DFT results

rev-vdW-DF2//r²SCAN+rVV10 gives the reaction Y* + 3 F* + 2 HBr(g) → Y vacancy + YFBr2(g) + 2 HF(g) at a top Y atom (originally bonded to 8 F) on YF3(010) (simulation cell with a 1.66 nm² cross-section parallel to the surface) (remark: r2SCAN+rVV10 missed its lab check on which materials etch) an energy change of the overall reaction per etched atom of 5.70 eV.